Computed values

amorphous InGaZnO4 of low density (5.24 g/cm³), In atom (bonded to 5 O; 2.36 Å from the defect) at an O vacancy (charge +2; the missing O was bonded to 1 In and 2 Zn; nearest metals Zn at 2.2 Å, In at 2.4 Å, Zn at 3.0 Å, Ga at 3.1 Å and Ga at 3.2 Å) | r²SCAN (remark: not checked against measurements; a learned potential made the glass; without the cell's charged background, about 0.2 eV higher per unit of positive charge; with the core hole its sign may differ) | initial-state In 1s binding-energy shift (relative to its element's mean in the defect-free film): 1.00 eV | initial-state In 1s binding-energy shift (relative to the same atom without the defect): 0.86 eV